Computed values

When Cs2MnF2Cl4(100) (I4/mmm) (slab thickness = 3.4 Å) is calculated with DFT-HSE06, the magnetic moment is 0.33 μB/atom.